## hexagonal TiHfAsP (space group P-6m2)
HSE06 results
average DOS within approximately ±0.4 eV of the Fermi level: 0.261 states/eV per atom

## Co3Ag2Cu2 (space group R3m), Ni substituting for Cu (site 2 of 2), 12.5% Ni
r2SCAN results
unit-cell parameter a: 2.636 Å
cell parameter along the c axis: 45.31 Å
average distance from the dopant site to its 12 nearest neighbors: 2.622 Å
relative change in volume per atom: -0.312 %